Simulation summary

MgZnS$_2$ [Pna2$_1$] was studied in HSE06, where its E$_{form}$ equals -1.27 eV atom⁻¹.

Within r2SCAN+U, Li2FeW2O8 [P-1] is found to have an E$_{form}$ of -2.23 eV atom⁻¹.

Cu$_3$TaSe$_3$S [R3m] was studied in HSE06, where its E$_{form}$ equals -0.69 eV atom⁻¹.

Within HSEsol, cubic BAs [F-43m] is found to have an E$_{form}$ of -0.13 eV atom⁻¹.

Within r2SCAN, MgNi$_2$Sb [Fm-3m] is found to have an E$_{form}$ of -0.20 eV atom⁻¹.

Cu$_3$NbO$_4$ [I-42m] was studied in r2SCAN, where its E$_{form}$ equals -1.36 eV atom⁻¹.

Ti$_6$C$_5$ [C2/m] was studied in r2SCAN, where its E$_{form}$ equals -0.99 eV atom⁻¹.

Within HSE06+D3, Bi$_2$OS$_2$ [P4/nmm] is found to have an E$_{form}$ of -0.71 eV atom⁻¹.

Within r2SCAN+rVV10, Hf3TlC [Pm-3m] is found to have an E$_{form}$ of -0.44 eV atom⁻¹.

Within r2SCAN+rVV10, spinel Co3Se4 [Fd-3m] is found to have an E$_{form}$ of -0.35 eV atom⁻¹. Experiment gives Co0.75Se (alloy, γ) a formation enthalpy of -71.4 kJ/mol (873 K result recalculated to 298 K with estimated heat capacity, isopiestic vapour pressure).

Within HSE06, Ra2La2O5 [Cmce] is found to have an E$_{form}$ of -2.92 eV atom⁻¹.

Co$_2$VGe [Fm-3m] was studied in r2SCAN, where its E$_{form}$ equals -0.25 eV atom⁻¹.

Within r2SCAN, Li2NiO3 [C2/m] is found to have an E$_{form}$ of -1.67 eV atom⁻¹.

BaCuGa [P6$_3$/mmc] was studied in rev-vdW-DF2, where its E$_{form}$ equals -0.26 eV atom⁻¹.

Within r2SCAN, oP10-CrB$_4$ is found to have an E$_{form}$ of -0.27 eV atom⁻¹.

Within r2SCAN, Mg$_2$CdSe$_3$ [Cmc2$_1$] is found to have an E$_{form}$ of -1.24 eV atom⁻¹.

Within r2SCAN, Fe$_2$Sc$_2$Te$_5$ [Cmc2$_1$] is found to have an E$_{form}$ of -0.66 eV atom⁻¹.

Within r2SCAN, Ta$_4$NbGe$_3$ [I4/mcm] is found to have an E$_{form}$ of -0.42 eV atom⁻¹.

Within r2SCAN+rVV10, CsBaBr3 [R3c] is found to have an E$_{form}$ of -2.28 eV atom⁻¹.

LuHgIn [P6$_3$mc] was studied in r2SCAN, where its E$_{form}$ equals -0.47 eV atom⁻¹.

Cs$_2$PtC$_2$ [P-3m1] was studied in HSE06, where its E$_{form}$ equals -0.11 eV atom⁻¹.

Within r2SCAN, Mg$_6$TiO$_8$ [Fm-3m] is found to have an E$_{form}$ of -3.03 eV atom⁻¹.

Within r2SCAN, SrLaMnSbO$_6$ [Pc] is found to have an E$_{form}$ of -2.65 eV atom⁻¹.

CaIr$_2$Al$_{10}$ [Cmcm] was studied in r2SCAN, where its E$_{form}$ equals -0.58 eV atom⁻¹.

BiZn$_2$VO$_6$ [P-1] was studied in r2SCAN, where its E$_{form}$ equals -1.92 eV atom⁻¹.

Within r2SCAN+rVV10, cubic antiperovskite Ca$_3$PN is found to have an E$_{form}$ of -1.25 eV atom⁻¹.

Within HSE06, InGaN$_2$ [P3m1] is found to have an E$_{form}$ of -0.16 eV atom⁻¹.

Within HSE06, NaAgGa2O4 [Pc] is found to have an E$_{form}$ of -1.59 eV atom⁻¹.

Within r2SCAN+U, Ni4Ta2O9 [P-3c1] is found to have an E$_{form}$ of -2.15 eV atom⁻¹.

Ti$_2$Nb$_8$Mo [C2/m] was studied in r2SCAN, where its E$_{form}$ equals -0.01 eV atom⁻¹.

Dy3Cu3Sb4 [I-43d] was studied in HSE06, where its E$_{form}$ equals -0.87 eV atom⁻¹.

Within r2SCAN+rVV10, chalcopyrite InGaP$_2$ [I-42d] is found to have an E$_{form}$ of -0.42 eV atom⁻¹.